DFT results

WC gives La3Au3Bi2AsH3 (space group R3, #146) a hole eff. mass (directional harmonic avg.) of 0.261 m_e.
HSE06+D3 predicts that HfSn4Se10 (space group P-3m1, #164) (uniaxially strained by -1.5% along [1-100]) has a ⟨ε⊥⟩ of 0.406 %.